{"formula": "Nb₂MoTc₂", "sg": "P4mm", "xc": "r2SCAN meta-GGA", "electrical resistivity of a square nanowire 8 nm wide at 300 K (r2SCAN) [uOhm cm]": 21.2}
{"formula": "Ti₄VC₅", "sg": "I4/m", "xc": "r2SCAN meta-GGA", "electrical resistivity of a square nanowire 8 nm wide at 300 K (r2SCAN) [uOhm cm]": 39.4}
{"formula": "TiVC₂", "sg": "Pmmn", "xc": "r2SCAN meta-GGA", "electrical resistivity of a square nanowire 8 nm wide at 300 K (r2SCAN) [uOhm cm]": 39.5}
{"formula": "Th3P4-type La₃S₄", "xc": "r2SCAN meta-GGA", "electrical resistivity of a square nanowire 8 nm wide at 300 K (r2SCAN) [uOhm cm]": 384.2}
{"formula": "TiV₂AlC₂", "sg": "P6₃/mmc", "xc": "r2SCAN meta-GGA", "electrical resistivity of a square nanowire 8 nm wide at 300 K (r2SCAN) [uOhm cm]": 23.8}
{"formula": "Pt4Zn3Ga", "sg": "Pmmm", "xc": "r2SCAN meta-GGA", "electrical resistivity of a square nanowire 8 nm wide at 300 K (r2SCAN) [uOhm cm]": 12.9}
{"formula": "MgTi5N6", "sg": "C2/m", "xc": "r2SCAN meta-GGA", "electrical resistivity of a square nanowire 8 nm wide at 300 K (r2SCAN) [uOhm cm]": 34.4}
{"formula": "ScHfN₂", "sg": "I4₁/amd", "xc": "r2SCAN meta-GGA", "electrical resistivity of a square nanowire 8 nm wide at 300 K (r2SCAN) [uOhm cm]": 20.0}
{"formula": "HfTi3N4", "sg": "Pm-3m", "xc": "r2SCAN meta-GGA", "electrical resistivity of a square nanowire 8 nm wide at 300 K (r2SCAN) [uOhm cm]": 25.8}
{"formula": "Zr3Sn", "sg": "Pm-3m", "xc": "r2SCAN meta-GGA", "electrical resistivity of a square nanowire 8 nm wide at 300 K (r2SCAN) [uOhm cm]": 76.2}
{"formula": "Lu₂Sc₆MgIr₉", "sg": "R3̄", "xc": "r2SCAN meta-GGA", "electrical resistivity of a square nanowire 8 nm wide at 300 K (r2SCAN) [uOhm cm]": 33.4}
{"formula": "ZrTiSi", "sg": "P-62m", "xc": "r2SCAN meta-GGA", "electrical resistivity of a square nanowire 8 nm wide at 300 K (r2SCAN) [uOhm cm]": 26.5}
{"formula": "ScTi₂N₃", "sg": "Immm", "xc": "r2SCAN meta-GGA", "electrical resistivity of a square nanowire 8 nm wide at 300 K (r2SCAN) [uOhm cm]": 25.2}
{"formula": "Li2PtAg2", "sg": "R-3m", "xc": "r2SCAN meta-GGA", "electrical resistivity of a square nanowire 8 nm wide at 300 K (r2SCAN) [uOhm cm]": 7.2}
{"formula": "Heusler ScNi₂Sn", "sg": "Fm3̄m", "xc": "r2SCAN meta-GGA", "electrical resistivity of a square nanowire 8 nm wide at 300 K (r2SCAN) [uOhm cm]": 54.4}
{"formula": "Th2NiC2", "sg": "I4/mmm", "xc": "r2SCAN meta-GGA", "electrical resistivity of a square nanowire 8 nm wide at 300 K (r2SCAN) [uOhm cm]": 50.5}
{"formula": "Ti₆Be₂BC₆", "sg": "R3̄m", "xc": "r2SCAN meta-GGA", "electrical resistivity of a square nanowire 8 nm wide at 300 K (r2SCAN) [uOhm cm]": 38.5}
{"formula": "CaScAu₂", "sg": "Fm3̄m", "xc": "r2SCAN meta-GGA", "electrical resistivity of a square nanowire 8 nm wide at 300 K (r2SCAN) [uOhm cm]": 23.9}
{"formula": "Pt₂WO₄", "sg": "C2/c", "xc": "r2SCAN meta-GGA", "electrical resistivity of a square nanowire 8 nm wide at 300 K (r2SCAN) [uOhm cm]": 13.5}
{"formula": "TaNb₅InSb", "sg": "Pmm2", "xc": "r2SCAN meta-GGA", "electrical resistivity of a square nanowire 8 nm wide at 300 K (r2SCAN) [uOhm cm]": 151.0}
{"formula": "SmGaSb₂", "sg": "C222₁", "xc": "r2SCAN meta-GGA", "electrical resistivity of a square nanowire 8 nm wide at 300 K (r2SCAN) [uOhm cm]": 59.7}
{"formula": "tetragonal pentamolybdenum trisilicide", "xc": "r2SCAN meta-GGA", "electrical resistivity of a square nanowire 8 nm wide at 300 K (r2SCAN) [uOhm cm]": 62.3}
{"formula": "NaSrCu₂Sb₂", "sg": "P3̄m1", "xc": "r2SCAN meta-GGA", "electrical resistivity of a square nanowire 8 nm wide at 300 K (r2SCAN) [uOhm cm]": 22.8}
{"formula": "RuRh₃Be₁₆Al₄", "sg": "P4̄3m", "xc": "r2SCAN meta-GGA", "electrical resistivity of a square nanowire 8 nm wide at 300 K (r2SCAN) [uOhm cm]": 50.7}
{"formula": "KWMo₂Te₃", "sg": "P2₁/m", "xc": "r2SCAN meta-GGA", "electrical resistivity of a square nanowire 8 nm wide at 300 K (r2SCAN) [uOhm cm]": 90.0}
{"formula": "InHf6N4", "sg": "R-3m", "xc": "r2SCAN meta-GGA", "electrical resistivity of a square nanowire 8 nm wide at 300 K (r2SCAN) [uOhm cm]": 60.3}
{"formula": "CaMg₂", "sg": "Fd3̄m", "xc": "r2SCAN meta-GGA", "electrical resistivity of a square nanowire 8 nm wide at 300 K (r2SCAN) [uOhm cm]": 27.6, "phonon-limited resistivity–density product at 300 K [μΩ cm g/cm³]": 16.5}
{"formula": "HfNb5Mo6", "sg": "P-3m1", "xc": "r2SCAN meta-GGA", "electrical resistivity of a square nanowire 8 nm wide at 300 K (r2SCAN) [uOhm cm]": 16.3}
{"formula": "MgTi₄GeN₄", "sg": "P6₃/mmc", "xc": "r2SCAN meta-GGA", "electrical resistivity of a square nanowire 8 nm wide at 300 K (r2SCAN) [uOhm cm]": 219.3}
{"formula": "SmPd₄Au₄", "sg": "I4/mmm", "xc": "r2SCAN meta-GGA", "electrical resistivity of a square nanowire 8 nm wide at 300 K (r2SCAN) [uOhm cm]": 20.1}
{"formula": "Sc₄HfN₅", "sg": "I4/m", "xc": "r2SCAN meta-GGA", "electrical resistivity of a square nanowire 8 nm wide at 300 K (r2SCAN) [uOhm cm]": 27.4}
{"formula": "LiAl7", "sg": "Fm-3m", "xc": "r2SCAN meta-GGA", "electrical resistivity of a square nanowire 8 nm wide at 300 K (r2SCAN) [uOhm cm]": 16.8}